DFT results

Calculations on I41md TaAs(001) on Pnma GeS(100) with r2SCAN+rVV10 (remark: this method failed a lab check: work of separation) yield an interfacial work of separation of 0.70 J/m².
With r2SCAN+rVV10, we obtain for AuGaCl5 (C2/c, no. 15) an Au-site Vzz of 11.6 ×10²¹ V/m², an EFG asymmetry parameter η at the Au site of 0.92, a magnitude of CQ(Au) of 153 MHz and a highest NQR transition frequency for Au of 86.7 MHz.